Simulation summary

crystal	space group	system	functional	electronic DOS in a window of about ±0.2 eV centered on the Fermi energy [states/eV per atom]
V7W6	R-3m, #166	(10-11) surface plane, 12.6 Å film	SG4	1.044